Relaxed structures from a DFT study of Zr on Si's site at the 90° Shockley partial in Si (Fd-3m)

They can include metastable forms and reference structures, such as a clean host or a free molecule. Learned potentials proposed many of the starting structures, and made any amorphous part.

The defect in the dipole's cell (Si575Zr, charge -2), relaxed in r2SCAN:
576
Lattice="18.8433 -18.9121 -0.0004 21.0148 18.9121 -0.0003 0 0 15.3992" pbc="T T T"
Si 16.536 -15.371 0.036
Si 16.446 -13.009 0.016
Si 23.085 -12.992 0.041
Si 18.661 -12.215 0.023
Si 25.256 -12.154 0.043
Si 11.921 -9.878 0.012
Si 25.224 -9.821 0.005
Si 7.475 -6.67 0.035
Si 9.704 -5.799 0.035
Si 31.731 -2.741 0.047
Si 35.673 0.368 0.047
Si 35.337 2.726 0.018
Si 30.711 3.323 0.002
Si 30.702 5.748 0.02
Si 32.933 6.629 0.014
Si 26.253 9.045 0.007
Si 28.494 9.841 0.017
Si 21.755 12.206 0.014
Si 17.342 12.995 0.008
Si 23.972 12.991 0.03
Si 17.258 15.336 0.032
Si 19.429 16.161 0.041
Si 21.014 -16.155 0.069
Si 9.696 -3.381 0.059
Si 5.075 -2.754 0.083
Si 37.945 -0.394 0.087
Si 2.505 0.4 0.13
Si 8.649 2.901 0.128
Si 4.345 3.567 0.086
Si 23.88 15.351 0.058
Si 4.755 -0.396 0.224
Si 31 -0.484 0.529
Si 9.097 0.622 0.523
Si 11.359 0.633 1.431
Si 28.934 -0.632 1.731
Si 15.731 -0.396 1.719
Si 13.142 -3.48 1.828
Si 15.44 -2.744 1.838
Si 17.988 0.397 1.805
Si 18.274 2.748 1.842
Si 11.774 2.916 1.792
Si 13.987 3.604 1.818
Si 13.092 -13.031 1.941
Si 15.317 -12.218 1.938
Si 15.291 -9.848 1.916
Si 21.94 -9.85 1.926
Si 28.519 -9.783 1.888
Si 17.521 -9.06 1.916
Si 10.811 -9.042 1.939
Si 24.134 -9.043 1.927
Si 30.731 -6.761 1.892
Si 17.552 -6.697 1.886
Si 24.148 -6.703 1.903
Si 10.824 -6.635 1.948
Si 13.079 -5.862 1.876
Si 19.783 -5.903 1.892
Si 26.348 -5.935 1.891
Si 32.902 -5.926 1.907
Si 26.4 -3.606 1.884
Si 32.854 -3.585 1.927
Si 19.889 -3.543 1.868
Si 28.608 -2.931 1.873
Si 22.124 -2.738 1.883
Si 22.381 -0.386 1.862
Si 24.633 0.401 1.881
Si 24.96 2.745 1.89
Si 20.513 3.547 1.87
Si 27.264 3.471 1.905
Si 34.183 3.51 1.949
Si 27.332 5.849 1.919
Si 14.049 5.944 1.857
Si 20.625 5.907 1.887
Si 29.594 6.611 1.938
Si 16.251 6.723 1.865
Si 22.861 6.694 1.904
Si 9.686 6.812 1.874
Si 29.606 9.016 1.944
Si 16.27 9.072 1.882
Si 22.896 9.057 1.92
Si 11.901 9.832 1.885
Si 25.13 9.837 1.934
Si 18.477 9.85 1.907
Si 18.443 12.2 1.927
Si 20.641 12.999 1.938
Si 17.699 -16.148 1.964
Si 19.894 -15.354 1.983
Si 19.786 -12.999 1.953
Si 21.982 -12.202 1.959
Si 6.32 -5.895 1.964
Si 6.25 -3.521 1.998
Si 35.005 -2.753 1.951
Si 8.469 -2.654 2.018
Si 1.445 -0.402 2.041
Si 34.646 -0.405 2.013
Si 39.064 0.409 1.987
Si 31.957 2.66 1.962
Si 5.444 2.769 2.022
Si 7.569 3.666 2.039
Si 7.509 5.999 1.974
Si 25.108 12.209 1.954
Si 20.546 15.355 1.96
Si 22.744 16.147 1.984
Si 32.366 0.324 2.203
Si 5.817 0.42 2.179
Si 8.093 -0.314 2.377
Si 12.367 -0.305 3.428
Si 14.656 0.408 3.614
Si 12.021 -2.649 3.743
Si 19.068 -0.398 3.742
Si 14.989 2.754 3.736
Si 10.772 3.766 3.742
Si 18.639 -9.842 3.845
Si 14.166 -9.055 3.837
Si 20.852 -9.046 3.848
Si 27.422 -9.033 3.818
Si 14.193 -6.674 3.806
Si 20.882 -6.688 3.821
Si 27.425 -6.712 3.818
Si 29.642 -6.02 3.817
Si 16.445 -5.905 3.805
Si 23.096 -5.882 3.826
Si 29.656 -3.712 3.812
Si 16.543 -3.541 3.77
Si 23.204 -3.526 3.809
Si 18.802 -2.751 3.787
Si 25.426 -2.732 3.81
Si 25.774 -0.388 3.772
Si 28.103 0.274 3.783
Si 21.324 0.404 3.786
Si 28.404 2.64 3.818
Si 21.601 2.755 3.795
Si 17.209 3.55 3.765
Si 23.866 3.539 3.817
Si 17.314 5.91 3.79
Si 23.967 5.902 3.83
Si 10.778 6.072 3.786
Si 19.534 6.698 3.811
Si 26.225 6.662 3.846
Si 12.995 6.755 3.787
Si 12.997 9.078 3.808
Si 19.568 9.055 3.831
Si 21.784 9.848 3.845
Si 15.193 9.858 3.812
Si 15.161 12.194 3.826
Si 17.346 13 3.849
Si 21.013 -16.153 3.918
Si 16.57 -15.349 3.887
Si 16.464 -12.99 3.867
Si 23.086 -12.99 3.891
Si 18.677 -12.202 3.873
Si 25.257 -12.151 3.894
Si 11.929 -9.861 3.863
Si 25.227 -9.817 3.856
Si 7.473 -6.665 3.886
Si 9.704 -5.798 3.885
Si 9.695 -3.38 3.909
Si 5.075 -2.753 3.933
Si 31.799 -2.848 3.88
Si 38.02 -0.388 3.906
Si 35.791 0.413 3.88
Si 35.379 2.761 3.877
Si 30.742 3.375 3.872
Si 4.344 3.569 3.936
Si 30.719 5.786 3.869
Si 32.953 6.652 3.867
Si 26.253 9.044 3.859
Si 28.492 9.848 3.868
Si 21.754 12.208 3.863
Si 23.972 12.993 3.88
Si 17.258 15.35 3.87
Si 23.88 15.353 3.907
Si 19.436 16.159 3.885
Si 2.505 0.402 3.983
Si 8.647 2.901 3.977
Si 4.755 -0.394 4.077
Si 31.403 -0.556 4.173
Si 9.093 0.622 4.372
Si 11.355 0.633 5.28
Si 15.731 -0.395 5.565
Si 17.987 0.4 5.647
Si 11.772 2.916 5.641
Si 28.52 -9.786 5.737
Si 30.733 -6.762 5.746
Si 17.557 -6.69 5.735
Si 13.08 -5.859 5.726
Si 19.788 -5.898 5.741
Si 26.381 -5.888 5.742
Si 13.143 -3.478 5.678
Si 19.896 -3.538 5.715
Si 26.468 -3.542 5.738
Si 28.695 -2.84 5.743
Si 15.44 -2.742 5.687
Si 22.133 -2.735 5.728
Si 29.275 -0.559 5.682
Si 22.432 -0.388 5.702
Si 24.709 0.388 5.72
Si 24.98 2.737 5.736
Si 18.274 2.752 5.69
Si 20.513 3.548 5.716
Si 13.985 3.606 5.667
Si 14.048 5.946 5.706
Si 20.625 5.906 5.735
Si 16.252 6.72 5.719
Si 9.685 6.809 5.723
Si 16.272 9.067 5.741
Si 11.9 9.832 5.736
Si 17.709 -16.142 5.822
Si 19.902 -15.348 5.837
Si 13.11 -13.011 5.793
Si 19.793 -12.991 5.805
Si 15.332 -12.205 5.789
Si 21.989 -12.193 5.81
Si 15.299 -9.837 5.766
Si 21.952 -9.836 5.777
Si 17.527 -9.053 5.766
Si 10.813 -9.036 5.791
Si 24.148 -9.022 5.777
Si 24.175 -6.675 5.753
Si 10.824 -6.631 5.799
Si 32.922 -5.97 5.764
Si 6.319 -5.892 5.815
Si 32.869 -3.648 5.785
Si 6.249 -3.519 5.849
Si 35.01 -2.766 5.795
Si 34.821 -0.399 5.828
Si 32.006 2.666 5.792
Si 27.288 3.452 5.754
Si 34.212 3.535 5.802
Si 27.342 5.839 5.767
Si 7.508 5.997 5.825
Si 29.597 6.623 5.786
Si 22.859 6.696 5.752
Si 29.606 9.025 5.792
Si 22.895 9.059 5.769
Si 25.129 9.84 5.783
Si 18.476 9.855 5.756
Si 18.442 12.207 5.774
Si 25.107 12.211 5.803
Si 20.642 13.001 5.79
Si 20.547 15.357 5.812
Si 22.744 16.148 5.835
Si 8.469 -2.653 5.868
Si 1.443 -0.4 5.898
Si 32.63 0.366 5.855
Si 39.062 0.411 5.851
Si 5.441 2.768 5.873
Si 7.568 3.665 5.889
Si 5.817 0.42 6.032
Si 8.093 -0.313 6.228
Si 12.366 -0.304 7.277
Si 14.655 0.408 7.461
Si 16.544 -3.541 7.618
Si 18.803 -2.75 7.632
Si 12.02 -2.649 7.593
Si 31.398 -0.526 7.557
Si 19.071 -0.397 7.577
Si 28.155 0.274 7.638
Si 21.328 0.404 7.61
Si 14.989 2.754 7.584
Si 21.603 2.756 7.638
Si 17.209 3.55 7.615
Si 10.772 3.765 7.592
Si 17.314 5.91 7.645
Si 10.778 6.071 7.636
Si 12.995 6.755 7.637
Si 16.572 -15.348 7.744
Si 16.466 -12.989 7.721
Si 23.086 -12.989 7.742
Si 18.677 -12.201 7.725
Si 25.257 -12.151 7.743
Si 11.93 -9.86 7.713
Si 18.64 -9.841 7.696
Si 25.227 -9.816 7.706
Si 14.167 -9.054 7.688
Si 20.853 -9.045 7.697
Si 27.423 -9.031 7.665
Si 7.473 -6.664 7.736
Si 14.194 -6.673 7.656
Si 20.884 -6.686 7.669
Si 27.427 -6.71 7.666
Si 29.643 -6.013 7.671
Si 16.446 -5.904 7.654
Si 23.097 -5.88 7.674
Si 9.703 -5.797 7.736
Si 29.67 -3.705 7.68
Si 23.208 -3.523 7.654
Si 31.81 -2.83 7.69
Si 25.429 -2.722 7.659
Si 25.797 -0.379 7.661
Si 28.415 2.641 7.688
Si 35.38 2.76 7.737
Si 30.749 3.374 7.702
Si 23.868 3.538 7.655
Si 30.724 5.785 7.705
Si 23.967 5.902 7.673
Si 19.534 6.698 7.659
Si 26.225 6.662 7.687
Si 32.956 6.654 7.717
Si 26.253 9.044 7.704
Si 12.997 9.077 7.659
Si 19.568 9.055 7.679
Si 21.784 9.848 7.694
Si 28.492 9.85 7.718
Si 15.194 9.853 7.674
Si 15.164 12.187 7.695
Si 21.754 12.208 7.715
Si 17.347 12.999 7.702
Si 23.971 12.993 7.73
Si 17.259 15.349 7.72
Si 19.438 16.159 7.74
Si 21.013 -16.153 7.774
Si 9.694 -3.379 7.759
Si 5.075 -2.753 7.785
Si 38.027 -0.388 7.786
Si 2.503 0.402 7.84
Si 35.802 0.413 7.777
Si 8.647 2.9 7.827
Si 4.344 3.569 7.788
Si 23.88 15.353 7.759
Si 4.754 -0.394 7.93
Si 9.092 0.621 8.224
Si 11.356 0.632 9.131
Si 15.732 -0.396 9.41
Si 13.142 -3.479 9.527
Si 15.44 -2.743 9.535
Si 22.389 -0.385 9.544
Si 32.448 0.338 9.461
Si 17.989 0.398 9.488
Si 18.275 2.749 9.537
Si 11.773 2.915 9.491
Si 13.986 3.603 9.517
Si 13.098 -13.026 9.646
Si 15.321 -12.215 9.641
Si 15.293 -9.845 9.617
Si 21.942 -9.848 9.628
Si 28.519 -9.783 9.586
Si 17.523 -9.058 9.616
Si 10.811 -9.041 9.642
Si 24.135 -9.041 9.627
Si 30.731 -6.76 9.596
Si 17.554 -6.695 9.585
Si 24.15 -6.7 9.604
Si 10.824 -6.634 9.649
Si 13.079 -5.862 9.577
Si 19.785 -5.901 9.589
Si 26.351 -5.93 9.592
Si 32.909 -5.939 9.616
Si 26.404 -3.599 9.587
Si 32.865 -3.603 9.622
Si 19.891 -3.541 9.561
Si 28.616 -2.93 9.612
Si 35.011 -2.758 9.643
Si 22.126 -2.736 9.573
Si 24.645 0.399 9.552
Si 24.963 2.743 9.583
Si 31.973 2.665 9.622
Si 20.513 3.548 9.561
Si 27.269 3.466 9.598
Si 27.334 5.846 9.611
Si 14.049 5.943 9.556
Si 20.625 5.907 9.583
Si 29.595 6.613 9.629
Si 16.251 6.721 9.575
Si 22.861 6.694 9.598
Si 9.686 6.811 9.573
Si 29.606 9.018 9.638
Si 16.271 9.069 9.602
Si 22.896 9.058 9.618
Si 11.901 9.833 9.586
Si 18.477 9.849 9.605
Si 25.13 9.838 9.631
Si 18.444 12.199 9.623
Si 20.642 12.999 9.642
Si 17.7 -16.147 9.68
Si 19.895 -15.353 9.692
Si 19.787 -12.998 9.658
Si 21.982 -12.201 9.661
Si 6.319 -5.894 9.667
Si 6.249 -3.52 9.701
Si 8.468 -2.653 9.719
Si 28.984 -0.633 9.698
Si 34.693 -0.404 9.661
Si 39.066 0.41 9.722
Si 5.443 2.768 9.724
Si 34.192 3.517 9.657
Si 7.569 3.666 9.739
Si 7.509 5.998 9.674
Si 25.107 12.21 9.653
Si 20.547 15.355 9.665
Si 22.744 16.147 9.687
Si 1.446 -0.401 9.759
Si 5.814 0.42 9.885
Si 8.092 -0.314 10.08
Si 30.984 -0.515 11.026
Si 12.371 -0.305 11.127
Si 14.661 0.407 11.31
Si 12.022 -2.649 11.443
Si 19.053 -0.4 11.426
Si 14.991 2.753 11.434
Si 10.773 3.767 11.442
Si 18.63 -9.853 11.546
Si 14.158 -9.065 11.538
Si 20.843 -9.056 11.548
Si 27.419 -9.038 11.517
Si 14.189 -6.681 11.506
Si 20.87 -6.698 11.52
Si 27.416 -6.718 11.517
Si 29.635 -6.034 11.526
Si 16.441 -5.91 11.504
Si 23.081 -5.894 11.525
Si 29.634 -3.73 11.547
Si 16.54 -3.545 11.467
Si 23.177 -3.54 11.507
Si 18.798 -2.754 11.48
Si 25.391 -2.753 11.512
Si 31.735 -2.759 11.491
Si 25.635 -0.402 11.509
Si 21.299 0.406 11.458
Si 28.359 2.625 11.525
Si 21.595 2.756 11.488
Si 17.212 3.546 11.464
Si 23.858 3.542 11.505
Si 30.703 5.753 11.548
Si 17.317 5.905 11.495
Si 23.965 5.904 11.524
Si 10.779 6.073 11.485
Si 19.535 6.698 11.51
Si 26.223 6.664 11.538
Si 12.997 6.753 11.486
Si 12.998 9.074 11.507
Si 19.568 9.056 11.531
Si 21.785 9.846 11.545
Si 15.185 9.875 11.528
Si 17.344 12.992 11.545
Si 21.013 -16.155 11.624
Si 16.541 -15.368 11.597
Si 16.449 -13.007 11.572
Si 23.085 -12.992 11.592
Si 18.663 -12.213 11.577
Si 25.255 -12.154 11.594
Si 11.922 -9.877 11.564
Si 25.224 -9.821 11.556
Si 7.475 -6.67 11.586
Si 9.704 -5.799 11.585
Si 9.696 -3.38 11.609
Si 5.074 -2.753 11.636
Si 37.961 -0.392 11.618
Si 27.887 0.28 11.553
Si 35.699 0.371 11.629
Si 35.344 2.728 11.597
Si 30.714 3.331 11.561
Si 4.344 3.567 11.638
Si 32.934 6.631 11.568
Si 26.253 9.044 11.555
Si 28.494 9.841 11.568
Si 15.146 12.22 11.551
Si 21.755 12.206 11.566
Si 23.972 12.991 11.581
Si 17.264 15.333 11.559
Si 23.878 15.352 11.61
Si 19.433 16.16 11.588
Si 2.501 0.4 11.699
Si 8.649 2.901 11.677
Si 4.753 -0.395 11.785
Si 9.097 0.622 12.072
Si 11.361 0.633 12.979
Si 15.732 -0.397 13.264
Si 17.989 0.396 13.346
Si 11.775 2.916 13.341
Si 28.518 -9.787 13.436
Si 30.725 -6.778 13.444
Si 17.543 -6.707 13.435
Si 13.078 -5.864 13.426
Si 19.773 -5.911 13.44
Si 26.353 -5.92 13.442
Si 19.876 -3.55 13.414
Si 26.418 -3.586 13.436
Si 13.143 -3.481 13.378
Si 28.615 -2.847 13.445
Si 15.441 -2.745 13.386
Si 22.106 -2.745 13.427
Si 29.055 -0.538 13.427
Si 22.334 -0.389 13.401
Si 24.565 0.403 13.415
Si 18.275 2.747 13.389
Si 24.945 2.742 13.435
Si 20.513 3.547 13.415
Si 13.988 3.604 13.367
Si 14.05 5.944 13.406
Si 20.626 5.906 13.434
Si 16.253 6.721 13.42
Si 9.686 6.809 13.423
Si 16.271 9.069 13.443
Si 11.903 9.82 13.436
Si 17.693 -16.154 13.523
Si 19.89 -15.358 13.538
Si 13.061 -13.086 13.493
Si 19.784 -13.002 13.505
Si 15.289 -12.248 13.489
Si 21.98 -12.203 13.51
Si 15.277 -9.87 13.466
Si 21.94 -9.85 13.477
Si 17.508 -9.074 13.465
Si 10.809 -9.045 13.49
Si 24.134 -9.039 13.477
Si 24.152 -6.697 13.453
Si 10.823 -6.637 13.498
Si 6.321 -5.896 13.515
Si 32.867 -5.878 13.459
Si 6.251 -3.522 13.549
Si 32.832 -3.499 13.474
Si 35.043 -2.788 13.493
Si 34.622 -0.487 13.53
Zr 31.848 -0.283 13.468
Si 31.869 2.503 13.483
Si 34.099 3.436 13.5
Si 27.255 3.465 13.45
Si 27.329 5.845 13.465
Si 7.51 5.997 13.524
Si 29.596 6.595 13.483
Si 22.861 6.694 13.451
Si 29.607 9.005 13.491
Si 22.896 9.057 13.468
Si 25.13 9.838 13.482
Si 18.475 9.856 13.457
Si 18.439 12.208 13.476
Si 25.108 12.209 13.503
Si 20.64 13.001 13.491
Si 20.542 15.356 13.514
Si 22.739 16.147 13.537
Si 8.47 -2.654 13.568
Si 1.416 -0.404 13.603
Si 39.018 0.397 13.56
Si 5.445 2.768 13.573
Si 7.571 3.665 13.589
Si 5.824 0.42 13.732
Si 8.098 -0.314 13.928
Si 12.37 -0.305 14.977
Si 14.66 0.407 15.163
Si 29.638 -3.727 15.347
Si 16.54 -3.546 15.32
Si 18.797 -2.755 15.337
Si 12.022 -2.649 15.293
Si 19.052 -0.4 15.29
Si 25.622 -0.403 15.327
Si 27.867 0.287 15.282
Si 21.297 0.406 15.333
Si 14.991 2.753 15.285
Si 21.594 2.756 15.344
Si 17.212 3.545 15.315
Si 10.774 3.767 15.292
Si 17.317 5.905 15.342
Si 10.779 6.073 15.336
Si 12.997 6.753 15.337
Si 18.628 -9.854 15.394
Si 14.158 -9.066 15.387
Si 20.841 -9.057 15.396
Si 27.419 -9.038 15.365
Si 14.189 -6.682 15.356
Si 20.868 -6.699 15.369
Si 27.417 -6.718 15.365
Si 29.636 -6.032 15.363
Si 16.441 -5.911 15.355
Si 23.079 -5.896 15.374
Si 23.174 -3.541 15.355
Si 25.388 -2.755 15.356
Si 28.354 2.626 15.38
Si 23.857 3.542 15.363
Si 23.965 5.904 15.377
Si 19.536 6.698 15.36
Si 26.223 6.664 15.391
Si 12.998 9.074 15.36
Si 19.569 9.056 15.379
Si 21.786 9.846 15.394
Si 15.183 9.88 15.36
Si 15.142 12.227 15.372
